Computed values

r2SCAN+rVV10 predicts that Ba₂BiCdO₆ (R3̄) has a charge-current spin polarization Pj (majority spin positive) of 0.00 %, a root mean square Fermi velocity of 3.45 10⁵ m/s, a lowest plasma frequency ωp along any direction of 2.54 eV, a ρ0λ of 25.6 10⁻¹⁶ Ω m², a ρλ along the best axis of 23.8 10⁻¹⁶ Ω m² and a ρλ along the worst axis of 26.7 10⁻¹⁶ Ω m². r²SCAN predicts that rock-salt LuS (Fm-3m) has a charge-current spin polarization Pj (majority spin positive) of 0.00 %, a lowest plasma frequency ωp along any direction of 7.37 eV, a plasma frequency maximized over polarization directions of 7.37 eV, a ρ0λ of 9.4 10⁻¹⁶ Ω m², a ρλ along the best axis of 9.4 10⁻¹⁶ Ω m² and a ρλ along the worst axis of 9.4 10⁻¹⁶ Ω m². r²SCAN predicts that Pr₅OsTl₂ (Pbam) has a charge-current spin polarization Pj (majority spin positive) of 0.00 %, a lowest plasma frequency ωp along any direction of 2.16 eV, a plasma frequency maximized over polarization directions of 2.43 eV, a ρ0λ of 27.2 10⁻¹⁶ Ω m², a ρλ along the best axis of 24.4 10⁻¹⁶ Ω m² and a ρλ along the worst axis of 32.8 10⁻¹⁶ Ω m². r2SCAN+rVV10 gives ScAgCd (I4mm) a charge-current spin polarization Pj (majority spin positive) of 0.00 %, a root mean square Fermi velocity of 4.31 10⁵ m/s, a lowest plasma frequency ωp along any direction of 2.27 eV, a ρ0λ of 27.7 10⁻¹⁶ Ω m², a ρλ along the best axis of 24.2 10⁻¹⁶ Ω m² and a ρλ along the worst axis of 39.1 10⁻¹⁶ Ω m².